| Formula | Symmetry | System | Method | Result |
|---|---|---|---|---|
| Al2InNAs2 | P3m1, No. 156 | +1.5% equibiaxial strain in (0001) | PBEsol+D3(BJ) | E_strained − E_unstrained 4.725 meV per atom; mean biaxial stress (tension positive) 2.541 GPa |
| AlYO3 perovskite | - | -2.4% equibiaxial strain in (001) | mBEEF | E_strained − E_unstrained 14.92 meV per atom; mean biaxial stress (tension positive) -9.911 GPa |
| Lu3Ba | P4/mmm, No. 123 | cell parameters taken from BaLa3 | HSE | calculated electronic band gap 0.00 eV |
| BiSbAs2 | R3m, No. 160 | uniaxial strain ε = -0.5% along [1-100] | DFT-LDA | softest optical mode frequency at q = 0 (negative if unstable) 50.85 cm^-1 |
| InBiS3 | Cmc2_1, No. 36 | - | r2SCAN+D3(BJ) | ΔEf -0.64 eV/atom |
| CuAlSeS | Pm | - | r2SCAN+D4 | ΔEf -0.72 eV/atom |
| SnIn2MgAs4 | I-42m, No. 121 | under 0.5 GPa | GGA-PBEsol | softest optical mode frequency at q = 0 (negative if unstable) 51.58 cm^-1 |
| Cu3Zr2Si | R-3m, No. 166 | - | HSE | magnetic moment 0.39 μ_B/atom |
| Mo2Nb | Cmmm, No. 65 | cell parameters taken from WMo2 | HSE | calculated electronic band gap 0.00 eV |
| GaInTe3 | Cmc2_1, No. 36 | - | rVV10 | atomic volume 33.5 Å3/atom |
| Al2RhIr | Fm-3m, No. 225 | - | HSE | atomic volume 13.2 Å3/atom |
| SnCd4S5 | I4/mmm, No. 139 | - | r²SCAN | softest optical mode frequency at q = 0 (negative if unstable) 41.57 cm^-1 |
| half-Heusler BiCoHf | - | - | r²SCAN | CBM effective mass 1.38 mₑ |
| Pd10TaZr | C2/m, No. 12 | - | r²SCAN | ρ 11.99 g/cm³; average nearest-neighbor distance 2.735 Å; a 7.968 Å; lattice parameter b 7.970 Å; c lattice constant 6.160 Å; β (conventional cell) 108.9 degrees |
| Ga4P3As | P3m1, No. 156 | +0.5% equibiaxial strain in (11-20) | r²SCAN | E_strained − E_unstrained 0.608 meV per atom; mean biaxial stress (tension positive) 0.929 GPa |
| BaPdO3 | P6322 | on the lattice of CaPdO3 | HSE | calculated minimum direct band gap 3.548 eV |